First-principles data

r2SCAN gives Ga6BAs7 (space group R3m) a volume of 22 Å^3/atom.

SevenNet-l3i5 (machine-learned potential) gives ZrNbSi (space group P-62m) a volume of 18 Å^3/atom.